First-principles data

With r2SCAN with spin-orbit coupling in second variation, we obtain for TaFe3 intermetallic [Cmcm] a μ_orb of the most magnetic atom (r2SCAN) of 0.061 Bohr magnetons. With DFT (r2SCAN), we obtain for manganese hafnium molybdenum nitride (MnHf2MoN2) [P4mm] a G of 125 GPa and an elastic modulus of 310 GPa. Calculations on Ba2PtSn [Cmcm] with DFT (r2SCAN) yield a net spin moment of 0.0 Bohr magnetons per atom. Calculations on Mn4Be [Pm-3m] with DFT (r2SCAN) yield a net spin moment of 1.1 Bohr magnetons per atom. With r2SCAN+rVV10, we obtain for Ag2GaIO6 [R3] a ρ_calc of 6.59 g/cc, a ΔE vs. competing phases of 19 meV/atom and a crystal binding energy relative to isolated atoms of 3.55 eV atom⁻¹. Calculations on zirconium niobium oxide (ZrNb2O7) [Cm] with r2SCAN+rVV10 yield a ρ_calc of 4.57 g/cc, a ΔE vs. competing phases of 64 meV/atom and a crystal binding energy relative to isolated atoms of 7.08 eV atom⁻¹. Calculations on ScFeGeSe5 [P-1] with r2SCAN+rVV10 yield a formation enthalpy of -0.8 eV atom⁻¹. Calculations on cobalt manganese fluoride (CoMnF6) [P2/c] with r2SCAN+U yield a ρ_calc of 3.89 g/cc and a ΔE vs. competing phases of 42 meV/atom.